DFT results

1. C (carbon) in Fd3̄m, Coᵢ center, net charge -1 e: PBEsol (remark: from a small supercell, whose images affect the defect strongly) on-site force constant of Co (softest direction) 24.3 eV/Å², on-site force constant of Co (intermediate direction) 53.8 eV/Å², on-site force constant of Co (stiffest direction) 53.8 eV/Å²